Computed values

Task: estimate the r²SCAN result for Sr₂GdTaO₆ [P2₁/c].
Answer: B_0 146 GPa